Calculated properties

At the r2SCAN+rVV10 level, a surface Hf atom (bonded to 6 O, and to F of the adsorbate; 3.3 Å below the adsorbate-free surface's top heavy atom) beside intact adsorbed BF3 on OH-terminated amorphous HfO2 (6.7 OH nm⁻²) (surface coverage 0.84 nm⁻²) (remark: one small patch, and a learned potential made the glass; a bond of the surface opens) shows a smallest bond length d(Hf–O) of 1.99 angstrom, a longest Hf-O bond distance of 2.32 angstrom and a distance from surface Hf to the bonded F atom of the adsorbate of 2.28 angstrom.